Simulation summary

Sn$_4$AuIr(101) surface (P4/mmm, #123), 11.3-Å-thick slab; HISS; computed electronic band gap: 0.0 eV